With DFT (PBE), we obtain for Mg2 O3 Zn1 [#164] a lowest optical phonon at the zone centre (negative if imaginary) of 130.5 cm⁻¹.

With PET-OMat-S (machine-learned potential), we obtain for Co1 Cu1 Ru2 [#25] a lowest optical phonon at the zone centre (negative if imaginary) of 115.9 cm⁻¹.

With PET-MAD-S 1.6 (machine-learned potential), we obtain for ordered Ga0.75Al0.25N [#156] a lowest optical phonon at the zone centre (negative if imaginary) of 110.0 cm⁻¹.

With DFT (PBE), we obtain for hexagonal close-packed thallium a lowest optical phonon at the zone centre (negative if imaginary) of 31.66 cm⁻¹.